formula  symmetry  system  method  remark  result
NiSi  Pnma, no. 62  chlorine in an interstitial position  DFT (r2SCAN)  not checked against measurements; a host atom left its site as it relaxed  relative formation energy of Cl (most stable site = 0) under extreme Ni-rich conditions, at which a native defect forms at no energy cost 3.85 eV; relative formation energy of Cl (most stable site = 0) under extreme Si-rich conditions, at which a native defect forms at no energy cost 2.17 eV; formation energy relative to the most stable Cl site, at the midpoint of the chemical potential range 2.80 eV
Al2Y  Fd-3m  interstitial Cl  DFT-PBEsol  not checked against measurements  relative formation energy of Cl (most stable site = 0) under extreme Al-rich conditions, at which a native defect forms at no energy cost 2.18 eV; relative formation energy of Cl (most stable site = 0) under extreme Y-rich conditions, at which a native defect forms at no energy cost 1.56 eV; formation energy relative to the most stable Cl site, at the midpoint of the chemical potential range 0.98 eV
ScSi  Cmcm  off-center Cl on Si's site  RPBE  not checked against measurements  relative formation energy of Cl (most stable site = 0) under extreme Sc-rich conditions, at which a native defect forms at no energy cost 0.00 eV; relative formation energy of Cl (most stable site = 0) under extreme Si-rich conditions, at which a native defect forms at no energy cost 0.77 eV; formation energy relative to the most stable Cl site, at the midpoint of the chemical potential range 0.00 eV
Al2Ti  Cmmm  off-center Cl on Ti's site, with the a axis shorter than b  RPBE  not checked against measurements  relative formation energy of Cl (most stable site = 0) under extreme Al-rich conditions, at which a native defect forms at no energy cost 0.00 eV; relative formation energy of Cl (most stable site = 0) under extreme Ti-rich conditions, at which a native defect forms at no energy cost 0.52 eV; formation energy relative to the most stable Cl site, at the midpoint of the chemical potential range 0.00 eV
AlHf  Cmcm, no. 63  chlorine in an interstitial position  RPBE  not checked against measurements  relative formation energy of Cl (most stable site = 0) under extreme Hf-rich conditions, at which a native defect forms at no energy cost 1.47 eV; relative formation energy of Cl (most stable site = 0) under extreme Al-rich conditions, at which a native defect forms at no energy cost 0.30 eV; formation energy relative to the most stable Cl site, at the midpoint of the chemical potential range 0.88 eV
AlMo<sub>3</sub>  Pm-3n, no. 223  chlorine incorporated on the aluminum sublattice  RPBE  not checked against measurements  relative formation energy of Cl (most stable site = 0) under extreme Mo-rich conditions, at which a native defect forms at no energy cost 0.00 eV; relative formation energy of Cl (most stable site = 0) under extreme Al-rich conditions, at which a native defect forms at no energy cost 1.43 eV; formation energy relative to the most stable Cl site, at the midpoint of the chemical potential range 0.17 eV
Al<sub>2</sub>Au  Fm-3m, no. 225  chlorine incorporated on the gold sublattice  RPBE  not checked against measurements  relative formation energy of Cl (most stable site = 0) under extreme Au-rich conditions, at which a native defect forms at no energy cost 1.31 eV; relative formation energy of Cl (most stable site = 0) under extreme Al-rich conditions, at which a native defect forms at no energy cost 0.00 eV; formation energy relative to the most stable Cl site, at the midpoint of the chemical potential range 0.16 eV
Al4Ca  I4/mmm  off-center Cl on Al's site, the 4d Al site  RPBE  not checked against measurements  relative formation energy of Cl (most stable site = 0) under extreme Al-rich conditions, at which a native defect forms at no energy cost 0.88 eV; relative formation energy of Cl (most stable site = 0) under extreme Ca-rich conditions, at which a native defect forms at no energy cost 0.27 eV; formation energy relative to the most stable Cl site, at the midpoint of the chemical potential range 0.27 eV
Al8Mo3  C2/m  Cl on Al's site, the 4i Al site whose nearest neighbor is Al at 2.68 Å, cell with β = 101°  DFT (r2SCAN)  not checked against measurements  relative formation energy of Cl (most stable site = 0) under extreme Al-rich conditions, at which a native defect forms at no energy cost 2.52 eV; relative formation energy of Cl (most stable site = 0) under extreme Mo-rich conditions, at which a native defect forms at no energy cost 0.00 eV; formation energy relative to the most stable Cl site, at the midpoint of the chemical potential range 0.61 eV
ZrAl<sub>3</sub>  I4/mmm, no. 139  chlorine incorporated on the aluminum sublattice, Wyckoff position 4e (Al), D0_23 phase  DFT-PBEsol  not checked against measurements  relative formation energy of Cl (most stable site = 0) under extreme Al-rich conditions, at which a native defect forms at no energy cost 2.05 eV; relative formation energy of Cl (most stable site = 0) under extreme Zr-rich conditions, at which a native defect forms at no energy cost 0.00 eV; formation energy relative to the most stable Cl site, at the midpoint of the chemical potential range 0.32 eV
PdAl  P213  interstitial Cl  DFT-PBEsol  not checked against measurements; a host atom left its site as it relaxed; may not be converged with the cell's size  relative formation energy of Cl (most stable site = 0) under extreme Pd-rich conditions, at which a native defect forms at no energy cost 3.25 eV; relative formation energy of Cl (most stable site = 0) under extreme Al-rich conditions, at which a native defect forms at no energy cost 3.03 eV; formation energy relative to the most stable Cl site, at the midpoint of the chemical potential range 2.45 eV
Al<sub>2</sub>Pt  Fm-3m, no. 225  chlorine incorporated on the aluminum sublattice  RPBE  not checked against measurements  relative formation energy of Cl (most stable site = 0) under extreme Pt-rich conditions, at which a native defect forms at no energy cost 0.52 eV; relative formation energy of Cl (most stable site = 0) under extreme Al-rich conditions, at which a native defect forms at no energy cost 2.62 eV; formation energy relative to the most stable Cl site, at the midpoint of the chemical potential range 1.57 eV
CoSi<sub>2</sub>  Fm-3m, no. 225  chlorine incorporated on the cobalt sublattice  RPBE  not checked against measurements  relative formation energy of Cl (most stable site = 0) under extreme Co-rich conditions, at which a native defect forms at no energy cost 0.26 eV; relative formation energy of Cl (most stable site = 0) under extreme Si-rich conditions, at which a native defect forms at no energy cost 0.00 eV; formation energy relative to the most stable Cl site, at the midpoint of the chemical potential range 0.00 eV
TiSi<sub>2</sub>  Cmcm, no. 63  chlorine in an interstitial position  RPBE  not checked against measurements; a host atom left its site as it relaxed  relative formation energy of Cl (most stable site = 0) under extreme Ti-rich conditions, at which a native defect forms at no energy cost 3.88 eV; relative formation energy of Cl (most stable site = 0) under extreme Si-rich conditions, at which a native defect forms at no energy cost 2.79 eV; formation energy relative to the most stable Cl site, at the midpoint of the chemical potential range 3.34 eV
TiAl<sub>3</sub>  I4/mmm, no. 139  off-center Cl on the Ti site, Al3Ti-type structure  RPBE  not checked against measurements  relative formation energy of Cl (most stable site = 0) under extreme Al-rich conditions, at which a native defect forms at no energy cost 0.00 eV; relative formation energy of Cl (most stable site = 0) under extreme Ti-rich conditions, at which a native defect forms at no energy cost 1.86 eV; formation energy relative to the most stable Cl site, at the midpoint of the chemical potential range 0.66 eV
NiAl  Pm-3m  Cl on Al's site  RPBE  not checked against measurements  relative formation energy of Cl (most stable site = 0) under extreme Ni-rich conditions, at which a native defect forms at no energy cost 0.00 eV; relative formation energy of Cl (most stable site = 0) under extreme Al-rich conditions, at which a native defect forms at no energy cost 1.16 eV; formation energy relative to the most stable Cl site, at the midpoint of the chemical potential range 0.25 eV